Simulation summary

compound, symmetry, theory, effective mass of electrons [m₀]
Bi₄MnS₇, C2/m, r²SCAN+rVV10, 0.26